Task: estimate the r2SCAN+rVV10 result for Bi2Nb2PbS4 in R-3m.
Answer: net magnetization 0.00 μB per atom

Task: estimate the r2SCAN, from the optical spectrum result for NiAs-type PtSb in P63/mmc.
Answer: ωp,intra 6.52 eV

Q: What does anisotropic Eliashberg theory in PBEsol give for HfSbSc in P4/nmm?
A: The anisotropic Eliashberg Tc is 0.3 K.

Task: estimate the an independent-particle absorption spectrum (r2SCAN+rVV10, shifted to HSE06's gap) result for BaK3S5V in P63mc.
Answer: ε∞ (IPA) 5.40, IPA birefringence Δn(0) in the static limit 0.080, index of refraction n(λ → ∞) at the independent-particle level 2.32, polarization-dependent absorption edge shift 0.21 eV and calculated blueshift of the optical absorption onset from the electronic band gap 0.27 eV